DFT results

With HSE06 hybrid DFT, we obtain for Si on Hf's site near the interface of monoclinic HfO2(001) on amorphous SiO2 (interface 1, 5.8 Å deep in monoclinic HfO2, 7 bonds to O) (remark: one site in one model; a metastable level; its depth differs with its charge; this method missed its lab check) a +1/0 transition energy with respect to the valence-band top of monoclinic HfO2 of 0.81 eV, a (+1/0) defect level below EC of monoclinic HfO2 of 4.87 eV, a thermodynamic transition level ε(+1/0) relative to the valence band maximum of amorphous SiO2 of 1.37 eV and a (+1/0) charge transition level below the CBM of amorphous SiO2 of 6.10 eV.